- amorphous SiO2 surface model (OH coverage = 4.1 nm⁻²), gain peak (mostly the Si-O stretch of O bonded to Hf and Si) in the infrared difference spectrum (after less before, reacting groups only, field normal to the surface, 20 cm-1 line width) of the step O-H* + (O)2Hf(NEtMe)2* → (O)3Hf(NEtMe)* + HNEtMe (earlier: Hf(NEtMe)4 binds at O-H and loses NEtMe as HNEtMe, then the grafted group loses NEtMe as HNEtMe to another O-H), 1.5 nm² supercell: r2SCAN+rVV10 (remark: not checked against measurements; one small patch, and a learned potential made the glass; the product may have lower forms) increase in infrared intensity per cell (equivalent single line of the same height) 270 km/mol
- Si(111), with one OH on each top Si atom, gain peak (mostly the O-H stretch of OH bonded to Hf and Si; the lower in wavenumber of 2 such) in the infrared difference spectrum (after less before, reacting groups only, field normal to the surface, 20 cm-1 line width) of the step O-H* + HfCl4 → O-HfCl3* + HCl, 1.2 nm² cell: r2SCAN+rVV10 (remark: not checked against measurements; an idealized termination; the product may have lower forms) increase in infrared intensity per cell (equivalent single line of the same height) 18 km/mol